DFT-r2SCAN gives an O atom (bonded to 2 In, 1 Ga and 1 Zn; 2.96 Å from the defect) at an O vacancy holding two H (charge +2; as one H on metal and a hydroxyl; the missing O was bonded to 4 In; nearest metals In at 2.0 Å, In at 2.2 Å, In at 2.3 Å, In at 2.5 Å and Ga at 3.5 Å) in amorphous In-Ga-Zn oxide (In:Ga:Zn = 3:1:2) (remark: not checked against measurements; a learned potential made the glass; includes a lasting rearrangement of the glass; without the cell's charged background, about 0.2 eV higher per unit of positive charge; with the core hole its sign may differ) an initial-state oxygen 1s core-electron binding energy minus its mean value in the film without defects of 0.33 eV and an O 1s BE shift (initial state only, same atom, defective minus pristine) of 0.09 eV.